First-principles data

Al2B2P3As [P3m1] by r2SCAN (remark: without LO-TO splitting) → highest zone-center phonon frequency 730 cm⁻¹
KBeSb [P-6m2] by r2SCAN → volume 27.9 Å³ per atom
Mg2SeTe [I-42d], biaxial ε∥ = -1.5%, (100) plane by r2SCAN (remark: without LO-TO splitting) → highest zone-center phonon frequency 307 cm⁻¹
chalcopyrite InCuTe2, +3.6% [110]/[001] shear strain by CHGNet 0.3.0 (machine-learned potential) → energy relative to the unstrained cell 0.316 meV/atom, shear stress 0.078 GPa
Ga2AuTi [P4/mmm] by PBEsol → formation energy -0.47 eV per atom
LaLuIr4B4N2 [Cmmm] by r2SCAN → mean distance from Lu to its 4 nearest neighbours 2.722 Å
YSi2TaO8 [I-4m2] by B1WC → calculated band gap 4.88 eV
CaZnCu [P4/nmm] by r2SCAN → volume 20.4 Å³ per atom
SnMgP2O8 [C2/m], biaxial ε∥ = -1%, (100) plane by r²SCAN+D3(BJ) → calculated band gap 3.81 eV
Rh6IrSc [Fm-3m] by PET-MAD-S 1.6 (machine-learned potential) → volume 14.2 Å³ per atom
Cd2Na2SSe2 [C2/m] by optB86b-vdW → mean electron effective mass 0.17 electron masses
B2 PdAl [Pm-3m] by r2SCAN → density of states within about 0.2 eV of the Fermi level 0.301 states/eV per atom, mean Fermi velocity 10.94 10⁵ m/s, shear modulus (Hill average) 59.02 GPa, Young's modulus (Hill average) 158.9 GPa, elastic constant C11 212.8 GPa, elastic constant C12 152.5 GPa
In3Ru [P42/mnm] by LDA → calculated band gap 0.25 eV
Sn2Cd2AsSb3 [C2] by r2SCAN → volume 33.2 Å³ per atom
PdSe2 [P21/c] by HSE06 → calculated band gap 0.00 eV [experimental value: PdSe2 (distorted pyrite-type orthorhombic, Pbca): band gap 0.4 eV]
PdInSb [Fmmm] by SG4 → formation energy -0.36 eV per atom
GaIn3Mg2O8 [R-3m], fixed Cd2In3GaO8 cell by HISS → calculated smallest direct gap 4.064 eV
Ta2NbIr [P4/mmm] by LDA (VWN)+SOC → density of states within about 0.2 eV of the Fermi level 0.695 states/eV per atom, mean Fermi velocity 4.098 10⁵ m/s
Ge3C [P3m1] by PBEsol → elastic constant C13 54.94 GPa, elastic constant C33 230.2 GPa, elastic constant C44 50.15 GPa, resistivity times mean free path, ρλ (mean over directions) 23.83 10⁻¹⁶ Ω m², resistivity times mean free path, ρλ (in the basal plane) 19.23 10⁻¹⁶ Ω m², Poisson's ratio (Hill average) 0.276
Sn [P-62m] by LAK → calculated band gap 0.00 eV [experimental value: Sn (α, Fd-3m): band gap 0.0 eV (0 K)]
Hg3CdSSeTe2 [Cm] by PET-MAD-S 1.6 (machine-learned potential) → formation energy -0.32 eV per atom
PbSnCd2PAs3 [P1] by PET-OMAD-S (machine-learned potential) → shear modulus (Hill average) 23.09 GPa, Young's modulus (Hill average) 60.42 GPa, Poisson's ratio (Hill average) 0.308, longitudinal speed of sound in a polycrystal 3.728 km/s, transverse speed of sound in a polycrystal 1.963 km/s, elastic Debye temperature 215.3 K
Mo2PtNi [Pmm2] by PBEsol → transverse speed of sound in a polycrystal 3.089 km/s, elastic Debye temperature 427.4 K
PbCa2 [Fm-3m] by optB86b-vdW (remark: without LO-TO splitting) → highest zone-center phonon frequency 169 cm⁻¹